* Ga4InIrDy (space group P4/mmm, tetragonal): r2SCAN (remark: doubtful: it includes the strain energy of another functional's geometry) E_form -0.58 eV/atom
* ordered Sc0.8Ga0.2N (space group I4/m, tetragonal): r2SCAN E_form -1.77 eV/atom
* GaZn2Rh (space group P2_1/m, monoclinic): PET-MAD-S 1.6 (machine-learned potential) E_form -0.41 eV/atom
* AlGaS2Te (space group Pmm2): WC (remark: doubtful: it includes the strain energy of another functional's geometry) E_form -0.74 eV/atom